Simulation summary

At the r²SCAN level, Ga-doped layered hexagonal Al₀.₇₅Sc₀.₂₅N (8.33% of cation sites, layers held flat) (epitaxially strained to the (0001) plane of the wurtzite phase at -2% biaxial strain, single Al₃₂Sc₁₂Ga₄N₄₈ SQS) (remark: not checked against measurements) shows a ΔE vs. wurtzite film of 468.7 meV per formula unit.